{"formula": "Tl4CaCl6", "sg": "R-3c", "xc": "a search for hops corrected in HSE06 (with a learned potential, which alone relaxed some or all structures)", "Cl vacancy migration barrier along the lowest-energy path (HSE06) [eV]": 0.429}
{"formula": "As4Te4 (1 0 -4)", "sg": "P21/c", "xc": "r²SCAN+rVV10", "surface energy σ [J/m2]": 0.24}
{"formula": "HfCoNi", "sg": "Imma", "xc": "r2SCAN meta-GGA", "ρ [g/cm^3]": 12.11, "signed distance to the hull of all other phases (positive above) [meV/atom]": 74, "atomisation energy per atom [eV/atom]": 5.59, "DOS at the Fermi level [per eV per atom]": 0.69}
{"formula": "CaZnSi2As4", "sg": "I-4", "xc": "r2SCAN meta-GGA", "average volume per atom [A^3/atom]": 24.0}
{"formula": "TaAu2", "sg": "Immm", "xc": "r2SCAN meta-GGA", "ρ [g/cm^3]": 18.57, "signed distance to the hull of all other phases (positive above) [meV/atom]": 44, "atomisation energy per atom [eV/atom]": 4.99, "DOS at the Fermi level [per eV per atom]": 0.33}
{"formula": "Heusler Ni2ZrGa", "xc": "DFT (PBEsol)", "bulk elastic modulus [GPa]": 170}
{"formula": "Lu5Ga3 (10-11)", "sg": "P63/mcm", "xc": "r2SCAN meta-GGA", "electron work function [eV]": 3.16}
{"formula": "LaIrO4 (1 0 0)", "sg": "P21/c", "xc": "r2SCAN meta-GGA", "electron work function [eV]": 5.60}